[HSE06 on r²SCAN geometries] amorphous-phase InGaZnO4, O atom (bonded to 1 In and 2 Ga at 1.81 to 2.07 Å), sample 6, generated by quenching, no defect introduced (remark: such values missed their lab check; a learned potential made the glass): C_Q (e²qQ/h) of ¹⁷O = 5.72 MHz